Calculated properties

When UP2S7 (space group Fddd) (at 600 K) is calculated with r²SCAN+rVV10, the lattice thermal conductivity κL in the a direction is 0.48 W m⁻¹ K⁻¹, the b-axis lattice thermal conductivity is 0.73 W m⁻¹ K⁻¹ and the LTC along the c-axis is 1.1 W m⁻¹ K⁻¹.
When electrons in Pb2(BO3)Br (space group P321) is calculated with r²SCAN with spin–orbit coupling, the highest power factor normalised by the relaxation time at room temperature is 13 ×10¹⁰ W/(m K² s), the highest power factor normalised by the relaxation time at 600 K is 31 ×10¹⁰ W/(m K² s) and the highest power factor normalised by the relaxation time at 900 K is 42 ×10¹⁰ W/(m K² s).
When tetragonal Hf3Te2 (space group I4/mmm) is calculated with r2SCAN, the Drude plasma frequency is 3.0 eV, the square root of the mean-square Fermi velocity is 0.49 ×10⁶ m/s, the ħω_ln is 8.7 meV, the ħω̄_2 is 11 meV, the λ⟨(ħω)²⟩ is 43 meV² and the λ-weighted median phonon energy is 8.2 meV.
When LaBiO3 (space group R-3) is calculated with r2SCAN, the energy above the convex hull is 84 meV per atom, the cohesive energy of the solid is 5.40 eV/atom, the density ρ is 7.60 g/cm^3 and the ΔEf with SOC is -2.368 eV/atom.
When triclinic Sc4Hf3O12 (space group P-1) is calculated with r2SCAN, the αe is 4.72, the stabilisation energy of the electron polaron is 372 meV, the polaron-renormalized electron effective mass is 13 m₀ and the mean polar LO phonon energy is 73 meV.
When monoclinic ordered AgBSe0.5S1.5 (space group C2) (at 600 K) is calculated with r2SCAN, the 50% quantile of the κL-weighted phonon frequency distribution is 57 cm-1 and the 90% quantile of the κL-weighted phonon frequency distribution is 369 cm-1.
When monoclinic Cs4IrO4 (space group C2/m) (at 300 K) is calculated with r2SCAN, the 50% quantile of the κL-weighted phonon frequency distribution is 32 cm-1 and the 90% quantile of the κL-weighted phonon frequency distribution is 241 cm-1.
When tetragonal Na3RuH7 (space group P42/mnm) is calculated with r2SCAN, the αe is 3.52, the stabilisation energy of the electron polaron is 153 meV, the polaron-renormalized electron effective mass is 1.7 m₀ and the mean polar LO phonon energy is 42 meV.